Computed values

DFT-r2SCAN run on amorphous In-Ga-Zn oxide (In:Ga:Zn = 3:1:1), O atom (bonded to 2 In and 2 Zn; 3.10 Å from the defect) at interstitial H (charge -1; as H on metal; nearest metals Zn at 1.6 Å, Zn at 1.7 Å, In at 2.6 Å, In at 2.7 Å and In at 3.5 Å) (remark: such values missed their lab check; a learned potential made the glass; usually not the lowest form at this charge; includes a lasting rearrangement of the glass) finished: C_Q(¹⁷O) = -1.81 MHz, EFG asymmetry parameter η = 0.68
transition-state theory on ωB97M-V//r2SCAN+rVV10 run on methylated amorphous SiO2 (a model of SiOCH), with 2.8 Si-CH3 and 1.4 OH per nm², aniline adsorbed, 1.45 nm² cell (remark: not checked against measurements; one patch of a glass that a learned potential made; the slab may have a lower form) finished: k_B T² d ln k_des/dT for molecular desorption at 250 °C = 0.87 eV, log10 of the rate constant for non-dissociative desorption in s⁻¹ at 150 °C = 7.2, log10 of the rate constant for non-dissociative desorption in s⁻¹ at 250 °C = 9.2, log10 of the rate constant for non-dissociative desorption in s⁻¹ at 350 °C = 10.5, log10 of the rate constant for non-dissociative desorption in s⁻¹ at 450 °C = 11.5
ωB97M-V//ωB97X-D3(BJ) run on removal of a neutral NH2 fragment from VO(NH2)2⁺ in vacuum to leave VO(NH2)⁺ (remark: not checked against measurements; unsure, as CCSD(T) disagrees) finished: E_diss at 0 K = 3.45 eV
r2SCAN+rVV10//rev-vdW-DF2 run on surface reaction Mo(acac)2(ads) → Mo(CH3C(O)CC(CH3)O)(acac)(ads) + H(ads) on Mo(110), acac: acetylacetonate (remark: the same calculation in rev-vdW-DF2 missed its lab check) finished: activation energy from the adsorbed reactant = 1.31 eV
optB88-vdW//rev-vdW-DF2 run on formation of MoO(NH3)* and O* from MoO2(NH3)* on the Mo/N-terminated β-Mo2N(001) slab (remark: the same calculation in rev-vdW-DF2 missed its lab check) finished: activation energy from the adsorbed reactant = 1.43 eV
a collision-limit estimate on PBE0-D3(BJ) run on gas-phase reaction ScCl2(NCO) → ScCl2 + NCO (remark: not checked against measurements) finished: common logarithm of an upper bound on the high-pressure-limit rate constant in s⁻¹ at 200 °C = -36.5, common logarithm of an upper bound on the high-pressure-limit rate constant in s⁻¹ at 300 °C = -26.9, common logarithm of an upper bound on the high-pressure-limit rate constant in s⁻¹ at 400 °C = -20.2
DFT-HSE06 run on beta-N4Si3 (#176), Al in an interstitial position, each chemical potential set to the energy per atom of the pure element (remark: a lower state may be missing; not checked against measurements) finished: E_form (E_F at midgap) = 4.28 eV, energetically most favorable charge state, Fermi level halfway between VBM and CBM = 1 e, formation energy (charge +3, Fermi level at VBM) = -1.72 eV, formation energy (charge +2, Fermi level at VBM) = -0.21 eV, formation energy (charge +1, Fermi level at VBM) = 1.39 eV, formation energy (charge -3, Fermi level at VBM) = 18.55 eV
DFT-r2SCAN run on monoclinic Ga2O3, Cr incorporated on the Ga sublattice, 4-coordinate Ga site, mean Ga–O bond length 1.84 Å, spin-only moments 0 μB (charge +3) and 1 μB (charge +2) (remark: a lower electronic state was found; one charge would lose its carrier to a band; such energies were too low in their lab check) finished: vertical photoluminescence energy for electron capture at charge +3 = 2.06 eV
rev-vdW-DF2 with spin-orbit coupling run on monolayer WSe2 capped with one layer of H-WSTe (inner Te, central W, outer S) in the AbA CbC arrangement, anion positions in capital letters, lowest plane first, strained to remove the lattice mismatch (remark: not checked against measurements) finished: VB maximum position w.r.t. the vacuum above the slab (at 0.06 of the Γ→K segment) = -5.951 eV, proportion of the valence-band-edge state localised in layer 1 from the bottom = 2 %, proportion of the valence-band-edge state localised in layer 2 from the bottom = 98 %, E_CBM at K w.r.t. the vacuum above the top surface = -5.148 eV, layer 1 contribution to the CBM (layers counted from the bottom) = 100 %, layer 2 contribution to the CBM (layers counted from the bottom) = 0.00 %
RPA+rSE@PBEsol//r2SCAN+rVV10 run on aniline adsorbed on Si(100)-(2×1), with one H on each dimer atom, coverage 0.85 per nm², intact (remark: not checked against measurements) finished: adsorption energy, defined as E(adsorbate/surface) − E(surface) − E(free adsorbate) = -0.36 eV
HSE06 on r2SCAN+rVV10 geometries run on Sr-doped m-HfO2 (P21/c), 3.12 cat% Sr, with 1.56% compensating O vacancies, lattice-matched to the polar phase's (111) plane under -2% biaxial strain, own minimum-energy orientation, cation disorder from a single Hf31SrO63 SQS (remark: not checked against measurements; the monoclinic phase is strongly distorted) finished: calculated band-gap energy (counting any defect levels) = 5.62 eV
RPBE//rev-vdW-DF2 run on reaction Ir(cod)(Cp)* → Ir(cod)* + (Cp)* on Ir(211), cod: 1,5-cyclooctadiene (remark: this method puts whole depositions too far uphill) finished: surface reaction energy ΔE, each adsorbate in its own cell = -3.33 eV
r2SCAN-D4//ωB97X-D3(BJ) run on dissociative electron attachment to gas-phase IrO(OH)2 forming OH⁻ and IrO(OH) (remark: not checked against measurements) finished: thermochemical threshold E_th(0 K) = 1.62 eV
DFT-PBEsol run on perovskite SrTiO3 with 3 Ba for Sr in 4 formula units, lowest arrangement found, (111) film clamped to the lattice of SrRuO3, space group Pm, pseudocubic axes a ≤ b ≤ c (remark: the same calculation in PBEsol on the r2SCAN+rVV10 structure missed its lab check; for one orientation of the dopants) finished: electronic contribution to the permittivity along a = 6.26, high-frequency dielectric constant along b = 6.22, electronic (ion-clamped) permittivity along c = 6.22
r2SCAN+rVV10 run on bare Ge(100), with buckled dimers (p(2×2)), AsH3 adsorbed, 1.28 nm² cell finished: adsorption-induced dipole moment per cell, positive if its positive end points away from the surface = 0.43 e Å, zero-point correction to the adsorption energy, ΔE_ZPE = 0.05 eV, harmonic adsorption entropy at 250 °C and 1 bar = -135 J/(mol K)
LDA on r2SCAN+rVV10 geometries run on isolated slab with 6 metal-atom layers built from bulk ferroelectric Pca21 HfO2 in the (100) orientation, polar axis along c, 2 NH3 adsorbed on each surface per 25 Å² cell (remark: not checked against measurements) finished: ΔE_bulk of the parent phase relative to the m-phase (P21/c) = 48.6 meV per cation
PBEsol with a finer k-mesh on r2SCAN+rVV10 geometries run on a shorted capacitor of polar (Pca21) Hf0.5Zr0.5O2 (111) between Ru(0001) electrodes, 6 cation planes thick, ordered alloy, hcp Ru strained to fit the film, abrupt single-domain model, polarization counted from cubic fluorite, with Ta in place of all the outermost cations and 1/2 O added for each outermost cation at its top interface, polarized toward the top interface (remark: the same calculation in HSE06 missed its lab check; the film became distorted at an interface) finished: n-type SBH (polarization away from the interface) = 1.47 eV, electron barrier height for polarization directed toward the interface = 1.12 eV, hole Schottky barrier height with polarization pointing away from the interface = 2.54 eV, hole barrier height for polarization directed toward the interface = 2.88 eV
ωB97M-V/SMD//B3LYP-D4 with no outer waters run on aqueous-phase ligand substitution [Cu(H2O)6]²⁺ + C2H6O7P2²⁻ → [Cu(C2H6O7P2)(H2O)3] + 3 H2O, ligand, in any protonation state: 1-hydroxyethane-1,1-diphosphonate (remark: this method missed its lab check; the method's mean absolute error on like measurements is 8.1 log units) finished: log10 K_assoc at T = 25 °C = 17.3, standard free energy of reaction (ΔG°_r, 25 °C) = -98.5 kJ/mol
r2SCAN+rVV10//rev-vdW-DF2 run on the reaction MoOBr4* → MoOBr3* + Br* on Mo/Si-terminated tetragonal MoSi2(110) (remark: this method puts whole depositions too far uphill) finished: surface reaction energy ΔE, each adsorbate in its own cell = -0.71 eV
dielectric-dependent r2SCAN hybrid on r2SCAN geometries run on InP (F-43m), Frank partial of vacancy type, Burgers vector 1/3⟨111⟩, line along ⟨110⟩, fault plane (111), lowest core structure found, dipole array with cores 18 Å apart (remark: the same calculation in HSE06 missed its lab check) finished: E_HOMO − E_VBM(bulk) over both dislocation cores, with bulk E_g = 1.5 eV = 0.12 eV, lowest unoccupied level relative to the bulk VBM (over both cores, bulk band gap 1.5 eV) = 1.48 eV
HSE06 on r2SCAN geometries run on amorphous In-Ga-Zn oxide (In:Ga:Zn = 4:2:3), O atom (bonded to 3 In and 1 Ga; 3.95 Å from the defect) at interstitial H (charge -1; as a hydroxyl; nearest metals Zn at 2.6 Å, In at 2.6 Å, In at 2.7 Å, Ga at 2.8 Å and Ga at 3.1 Å) (remark: such values missed their lab check; a learned potential made the glass; it may ionize in a larger cell; metals trap two of the electrons, and in HSE06 such forms are almost never as stable as charge +1) finished: C_Q(¹⁷O) = 3.31 MHz
transition-state theory on RPBE with r2SCAN+rVV10's prefactor run on individual molybdenum atom on otherwise adsorbate-free NiSi(010) (Pnma indexing, smallest lattice constant b) (remark: the same calculation in r2SCAN+rVV10 missed its lab check on barriers; probably depends on the cell's size; the thin slab distorts; the surface is metastable, as it has a lower form) finished: jump rate per path in the next-easiest direction after the easiest at 25 °C = 1.7e-34 s⁻¹, jump rate per path in the next-easiest direction after the easiest at 100 °C = 4.6e-25 s⁻¹, jump rate per path in the next-easiest direction after the easiest at 250 °C = 2.7e-14 s⁻¹, jump rate per path in the next-easiest direction after the easiest at 400 °C = 2.5e-08 s⁻¹
optB88-vdW//rev-vdW-DF2 run on CH2CNC adsorbed on Ru(0001) (remark: the same calculation in rev-vdW-DF2 missed its lab check) finished: ΔE_f (vs. CH4(g), NH3(g), H2(g)) = 3.83 eV
PW6B95-D3(BJ)//ωB97X-D3(BJ) run on reactant complex of the gas-phase reaction Zr(N(CH3)2)4 + Si(NH2)4 → Zr(NHSi(NH2)3)(N(CH3)2)3 + HN(CH3)2, singlet; second reactant: a molecular model of an amino group; surface modeled: silicon nitride (remark: not checked against measurements) finished: relative enthalpy at 298 K (vs. separated reactants) = -77.7 kJ/mol